{"compound": "Cu3O4", "space_group": "P21/c", "method": "r2SCAN meta-GGA", "spontaneous magnetization [T]": 0.13, "P(E_F) [%]": 52}
{"compound": "Sr₂EuSe₃", "space_group": "P3̄m1, No. 164", "method": "r2SCAN+rVV10", "spontaneous magnetization [T]": 0.46, "P(E_F) [%]": 98}
{"compound": "CaLa₄Zn₅", "space_group": "P4/mmm, No. 123", "method": "r2SCAN meta-GGA", "spontaneous magnetization [T]": 0.002, "P(E_F) [%]": 0.0}
{"compound": "HfNi₄Ru", "space_group": "F4̄3m, No. 216", "method": "r2SCAN meta-GGA", "spontaneous magnetization [T]": 0.41, "P(E_F) [%]": -66}
{"compound": "CaPu₄O₁₂", "space_group": "C2/m, No. 12", "method": "r2SCAN+U", "spontaneous magnetization [T]": 0.42}
{"compound": "C₂₀H₃₂Cl₂MnN₄O₁₂", "space_group": "P1̄, No. 2", "method": "r2SCAN+rVV10", "spontaneous magnetization [T]": 0.089}
{"compound": "h-lutetium manganite", "space_group": "P6₃cm, No. 185", "method": "r2SCAN+U", "spontaneous magnetization [T]": 0.26}
{"compound": "NiPdIrO₆", "space_group": "P3̄1c, No. 163", "method": "r2SCAN+U", "spontaneous magnetization [T]": 0.12}
{"compound": "barium chromate(V) (Ba₃Cr₂O₈)", "space_group": "C2, No. 5", "method": "r2SCAN+U", "spontaneous magnetization [T]": 0.11}
{"compound": "Sr2La2CoW2O12", "space_group": "R-3m", "method": "r2SCAN+U", "spontaneous magnetization [T]": 0.14}
{"compound": "La₂UPuN₆", "space_group": "P2₁/c, No. 14", "method": "r2SCAN meta-GGA", "spontaneous magnetization [T]": 0.15}
{"compound": "Cr4RhIr7", "space_group": "P-1", "method": "r2SCAN meta-GGA", "spontaneous magnetization [T]": 0.061, "P(E_F) [%]": -5}
{"compound": "ScMnNi4", "space_group": "F-43m", "method": "r2SCAN meta-GGA", "spontaneous magnetization [T]": 0.86, "P(E_F) [%]": -71}
{"compound": "V₃TeI₄Cl₃", "space_group": "Cm, No. 8", "method": "r2SCAN+U+rVV10", "spontaneous magnetization [T]": 0.22}
{"compound": "RbInNpCl₆", "space_group": "P4₂nm, No. 102", "method": "r2SCAN+U", "spontaneous magnetization [T]": 0.10}
{"compound": "CrSnTe3", "space_group": "R-3", "method": "r2SCAN+rVV10", "spontaneous magnetization [T]": 0.20, "P(E_F) [%]": 17}
{"compound": "ScNpCl₆", "space_group": "C2/m, No. 12", "method": "r2SCAN+rVV10", "spontaneous magnetization [T]": 0.21}
{"compound": "ScHf₅Co₆", "space_group": "Immm, No. 71", "method": "r2SCAN meta-GGA", "spontaneous magnetization [T]": 0.31, "P(E_F) [%]": 64}
{"compound": "Li₂CaUF₈", "space_group": "I4̄, No. 82", "method": "r2SCAN+U", "spontaneous magnetization [T]": 0.16}
{"compound": "Ni2Pt8Cu", "space_group": "C2/m", "method": "r2SCAN meta-GGA", "spontaneous magnetization [T]": 0.28, "P(E_F) [%]": -22}
{"compound": "Mg₅Al₇O₁₆", "space_group": "P2/m, No. 10", "method": "r2SCAN meta-GGA", "spontaneous magnetization [T]": 0.043, "P(E_F) [%]": -99}
{"compound": "GdYV₂O₈", "space_group": "I4̄m2, No. 119", "method": "r2SCAN meta-GGA", "spontaneous magnetization [T]": 0.50}
{"compound": "Co3Sn5Ge", "space_group": "C2/m", "method": "r2SCAN meta-GGA", "spontaneous magnetization [T]": 0.12, "P(E_F) [%]": 20}
{"compound": "Sc₆RhTe₂", "space_group": "P6̄2m, No. 189", "method": "r2SCAN meta-GGA", "spontaneous magnetization [T]": 0.058, "P(E_F) [%]": -14}